DFT results

We ran optB88-vdW//r²SCAN+rVV10 on HfCl4 adsorbed on a full inhibitor layer of 2,2,6,6-tetramethyl-3,5-heptanedione (enol) (bound by Hthd + OH* → C11H19O2* + H2O; 1.7 per nm²) on amorphous HfO2 with 6.7 OH per nm² (1.19 nm² cell) (remark: not checked against measurements; one patch of a glass that a learned potential made) and found that its adsorption energy for molecular (undissociated) adsorption, negative if favourable is -0.59 eV.
When an O atom (bonded to 3 In and 1 Zn at 2.12 to 2.26 Å) in non-crystalline In–Ga–Zn oxide with [In]:[Ga]:[Zn] = 4:2:3 (pristine, quenched model 4) is calculated with HSE06 on r²SCAN geometries (remark: such values missed their lab check; a learned potential made the glass), the nuclear quadrupole coupling constant C_Q of ¹⁷O is -3.81 MHz.
When Be-doped InP (F-43m, 6.25% of In sites substituted, 1.2×10²¹ cm⁻³) (periodic dopant array, charge state q = 0, cell fixed to the undoped r2SCAN+rVV10 lattice, no SOC) is calculated with TASK on r²SCAN geometries (remark: not checked against measurements), the free holes per dopant is 1.
We ran RPBE-D3//r²SCAN+rVV10 on As(OEt)3 adsorbed on hydroxylated α-Al2O3(0001), with 15.3 bridging OH per nm² (molecular adsorption, coverage 0.73 nm⁻²) (remark: not checked against measurements) and found that its E_ads (negative for stable adsorption) is -1.13 eV.
We ran r²SCAN+rVV10 on rescaled r²SCAN geometries on H hopping between interstitial positions in Ta2C (tantalum hemicarbide) in P-3m1 (remark: not checked against measurements) and found that its 3D migration energy barrier E_m without zero-point correction is 2.87 eV and its 3D diffusion barrier with r2SCAN zero-point correction is 2.90 eV.
When interstitial H in Mo3Si in Pm-3n (another low site, H next to 3 Mo and 1 Si, 1.75 Å from the nearest ideal Si site) is calculated with r²SCAN, the smallest ħω of the three localized H modes in a rigid host lattice is 91 meV, the energy quantum of the second-highest of the three localised hydrogen vibrations with the host held fixed is 179 meV and the vibrational quantum hν of H in a rigid host (stiffest of three modes) is 179 meV.
We ran r²SCAN+rVV10 on wurtzite Al0.75Sc0.25N with La on 8.33% of the cation sites ((0001) film at -3% biaxial strain, one quasi-random Al32Sc12La4N48 cell) and found that its density ρ is 3.934 g cm⁻³, its effective polar phonon frequency normal to the c axis is 568 cm^-1 and its effective polar phonon frequency parallel to c is 484 cm^-1.
When the 8-formula-unit perovskite SrTiO3 cell containing 1 Y and 1 Nb in place of Ti atoms (stress-free P1 cell, most stable ordering found, pseudocubic frame with a ≤ b ≤ c) is calculated with LDA (remark: not checked against measurements), the lattice parameter a is 3.912 Å, the b-axis lattice constant is 3.917 Å, the lattice constant c is 3.923 Å, the volume per formula unit is 60.11 Å³, the mean angle subtended at a shared anion by adjacent octahedral cations is 162.9 degrees and the maximum deviation from 90° of the angles between lattice vectors is 0.2 degrees.
When GaN (wurtzite), Sc content 41.7% of all cation sites, adjacent basal planes filled in turn by Sc (fully relaxed Ga28Sc20N48 supercell, single-domain) is calculated with LDA (remark: the same calculation in r2SCAN+rVV10 missed its lab check), the piezo coefficient d33 is 7.4 pm/V, the piezo coefficient d31 is -3.2 pm/V, the piezo coefficient d15 is -6.0 pm/V and the d33,f piezo coefficient of a clamped thin film (c-axis direction) is 4.33 pm/V.
We ran optB88-vdW//rev-vdW-DF2 on the cleavage of CH3 from Si(CH3)2(OC(CF3)(CHC(CF3)(O))) to form Si(CH3)(OC(CF3)(CHC(CF3)(O))) on Ru(0001) (reactant and both products adsorbed) (remark: the same calculation in rev-vdW-DF2 missed its lab check) and found that its activation barrier relative to the adsorbed reactant is 0.35 eV.
We ran a collision-limit estimate on r²SCAN-D4//PBE0-D3(BJ) on the gas-phase reaction Zr(tBu)(NMe2)3 → Zr(NMe2)3 + tBu (remark: not checked against measurements) and found that its upper-limit estimate of log10(k_∞ / s⁻¹) at T = 200 °C is -4.7, its upper-limit estimate of log10(k_∞ / s⁻¹) at T = 300 °C is -0.4 and its upper-limit estimate of log10(k_∞ / s⁻¹) at T = 400 °C is 2.7.
We ran HSE06 ΔSCF on r²SCAN geometries on an O atom (neighbours Zn at 2.01 Å (which has 4 O), Zn at 2.05 Å (4 O), In at 2.18 Å (6 O), In at 2.19 Å (6 O)) in amorphous oxide of In and Zn in the atomic ratio 1:1 (pristine, quenched model 1) (remark: not checked against measurements; a learned potential made the glass) and found that its E_B(O 1s) − ⟨E_B(O 1s, defect-free film)⟩ is -0.26 eV.
When the reaction NH3(g) → NH2* + H* (dissociative adsorption) at the two atoms of one dimer (bare Ge and bare Ge) on clean Ge(001)-(2×1) (2.56 nm² surface cell) is calculated with r²SCAN+rVV10, the difference in zero-point energy between the transition state and the adsorbed state is -0.20 eV, the ZPE correction to the apparent activation barrier, measured from the separated reactants is -0.08 eV, the ZPE correction to the adsorption energy of the unreacted adsorbed state is 0.12 eV and the change in zero-point energy from the separated reactants to the product is -0.04 eV.
When wurtzite AlN co-doped with Mg (16.7% of cation sites) and Hf (16.7% of cation sites) ((0001) film, -1% biaxial strain, one Al32Mg8Hf8N48 SQS) is calculated with LDA (remark: not checked against measurements), the lattice parameter a is 3.186 Å and the c is 5.040 Å.
We ran r²SCAN on an O atom (bonded to 2 In and 1 Ga; 3.16 Å from the defect) at interstitial H (charge +1; as a hydroxyl; nearest metals Ga at 2.4 Å, Zn at 2.7 Å, In at 2.7 Å, Ga at 2.8 Å and In at 3.0 Å) in amorphous In-Ga-Zn oxide (In:Ga:Zn = 1:2:1) (remark: not checked against measurements; a learned potential made the glass; without the cell's charged background, about 0.2 eV higher per unit of positive charge; with the core hole its sign may differ) and found that its O 1s binding energy shift without final-state effects, relative to the O average in the defect-free film is -0.25 eV and its initial-state contribution to the O 1s binding energy shift, referenced to the same atom with no defect present is 0.05 eV.
When Mo in Im-3m (under a constant hydrostatic tension of 2 GPa, in tension along [111], other stresses relaxed, stress and strain counted from the hydrostatic state) is calculated with r²SCAN (remark: not checked against measurements; approximate; only a few wavevectors were tested), the σ_true at first loss of stability (by phonon softening) is 30.4 GPa and the engineering strain at which the crystal first becomes unstable in tension is 21.8 %.
We ran B2GP-PLYP-D3(BJ)//ωB97X-D3(BJ) on the gas-phase ion-pair formation e⁻ + AlH(NHtBu) → Al(NHtBu)⁺ + H⁻ + e⁻ (remark: not checked against measurements) and found that its thermochemical threshold E_th(0 K) is 9.00 eV.
We ran scalar-relativistic r²SCAN on an isolated neutral Ne–Ti atom pair (lowest electronic state found, unrestricted calculation) and found that its ⟨S²⟩ at 1.5 Å is 2.19, its ⟨S²⟩ at 1.6 Å is 2.21, its ⟨S²⟩ at 1.8 Å is 6.00, its ⟨S²⟩ at 2 Å is 6.00, its ⟨S²⟩ at 2.2 Å is 6.00 and its ⟨S²⟩ at 2.4 Å is 6.00.
When gaseous AsH(CF3)⁺ (rearranged, cation of: hydrido(trifluoromethyl)arsenic) is calculated with ωB97M-V//ωB97X-D3(BJ), the lowest-energy spin multiplicity is 1.
We ran HSE06 on r²SCAN geometries on a Ga atom (bonded to 5 O; 2.91 Å from the defect) at interstitial H (charge +1; as a hydroxyl; nearest metals Ga at 2.4 Å, Ga at 2.6 Å, In at 2.7 Å, Ga at 2.9 Å and Ga at 3.6 Å) in amorphous oxide of In and Ga in the atomic ratio 1:5 (remark: such values missed their lab check; a learned potential made the glass) and found that its C_Q (e²qQ/h) of ⁷¹Ga is -20.6 MHz.
When the reaction 7/12 WSi2(s) + SiH3N(CH3)2(g) → 1/4 Si3N4(s) + 17/12 SiC(s) + 7/12 WC(s) + 9/2 H2(g) is calculated with RPBE//rev-vdW-DF2 (remark: not checked against measurements), the E_elec(products) − E_elec(reactants) is -0.40 eV, the Δ_rG at 200 °C, p_i = 1 bar for every gas is -2.67 eV, the Δ_rG at 300 °C, p_i = 1 bar for every gas is -3.00 eV and the Δ_rG at 400 °C, p_i = 1 bar for every gas is -3.33 eV.
When CH3(ads) → CH2(ads) + H(ads) on the Cu(111) surface is calculated with harmonic transition-state theory on optB88-vdW//rev-vdW-DF2 (remark: the same calculation in rev-vdW-DF2 missed its lab check on barriers), the lg(k_fwd/s⁻¹) at 200 °C is -1.3, the lg(k_fwd/s⁻¹) at 300 °C is 1.1, the lg(k_fwd/s⁻¹) at 400 °C is 2.8 and the 300 °C reverse rate constant per site at unit coverages, log10(k/s⁻¹) is 7.4.
When the reaction AlMe3 → AlMe2* + Me* (AlMe3 = trimethylaluminium) on native copper oxide modeled as Cu2O(100) with 5.6 bridging OH nm⁻² (in-plane cell area 1.43 nm², pressure of the gas 10 Pa) is calculated with transition-state theory on r²SCAN+rVV10 (remark: this method missed its lab check on sticking probabilities; the saddle covers only part of the step; with estimated vibrations), the lg(A/s⁻¹) for the forward reaction of the adsorbed reactant, T = 250 °C is 12.8 and the base-10 logarithm of the unimolecular rate constant from the adsorbed state in s⁻¹ at 250 °C is 3.0.
When interstitial B at the Σ5(210)[001] STGB in CsCl-type RuAl (areal solute density 2.51 atoms/nm²) is calculated with r²SCAN + Landauer transport (remark: this method missed its lab check on pure metals' clean boundaries; the solute changed the boundary's structure; may not be converged), the solute contribution to the specific grain boundary resistance is -0.18 fΩ m², the RA product is 1.63 fΩ m², the mean electron reflection probability is 68.5 % and the specific Landauer conductance (per unit area) is 0.4213 ×10¹⁵ S/m².